Computed values

Formula	Case	Functional	Remark	Result
amorphous indium-zinc oxide (1:5 In:Zn)	In atom (with a share of the trapped electrons; neighbours O at 2.13, 2.14 and 2.15 Å; nearest metal Zn at 2.50 Å; 3.14 Å from the defect) at interstitial H (charge -1; as a hydroxyl; nearest metals Zn at 2.5 Å, Zn at 2.6 Å, Zn at 2.6 Å, Zn at 2.7 Å and In at 2.7 Å)	r2SCAN ΔSCF	not checked against measurements; a learned potential made the glass; it may ionize in a larger cell; metals trap two of the electrons, and in HSE06 such forms are almost never as stable as charge +1; includes a lasting rearrangement of the glass; without the cell's charged background, about 0.2 eV higher per unit of positive charge	ΔBE(In 3d) relative to the In mean in the defect-free film -0.43 eV
amorphous InGaZnO<sub>4</sub> capped with amorphous HfO<sub>2</sub>	In atom (bonded to 4 O at 2.03 to 2.12 Å; 4.8 Å from the defect's centre; 5.6 Å into the amorphous InGaZnO4 from the other interface) at an O vacancy with added 2 H (charge +4; 5.5 Å into the amorphous InGaZnO4 from the interface) in a stack	r2SCAN ΔSCF on HSE06 geometries	atoms' shifts narrowly missed their lab check; one small model of the interface; includes a wider rearrangement of the stack; atoms move off their sites; the passivant doesn't stay bonded at the defect	core-level shift (CLS) of In 3d from its mean binding energy inside the pristine (defect-free) amorphous InGaZnO<sub>4</sub> 0.98 eV